Calculations on the C_i^{0} defect in Ti3Pd5 intermetallic (Ibam) (32-atom cell, Pd-rich) with PET-MAD-S 1.6 (machine-learned potential) yield a formation energy E_f of 0.43 eV.